Simulation summary

compound, symmetry, theory, result
C7H6FNS, P-1, HSE06, calculated smallest valence-to-conduction band separation at the same k-point 3.20 eV; calculated electronic band gap E_g with SOC included 2.89 eV
Cs2RuF6, I4/mmm, HSE06, calculated smallest valence-to-conduction band separation at the same k-point 2.57 eV
PuGeON, Pmmn, HSE06, calculated smallest valence-to-conduction band separation at the same k-point 1.23 eV
Sr9Co2Mn5O21, C2/c, HSE06, calculated smallest valence-to-conduction band separation at the same k-point 3.49 eV